* NaTe in P-1: r²SCANh computed smallest direct gap 1.517 eV
* MgHg2Zn3Te6 in P3m1, -2.4% uniaxial strain along [0001]: DD-RSH-CAM computed smallest direct gap 1.452 eV